First-principles data

According to r2SCAN+rVV10, CsBrF₄ (space group Immm, No. 71) has a modulus of rigidity of 8 GPa and a Young's modulus of elasticity of 20 GPa.

According to DFT-r2SCAN, CsY₂CuS₄ (space group Cmcm, No. 63) has a modulus of rigidity of 34 GPa and a Young's modulus of elasticity of 85 GPa.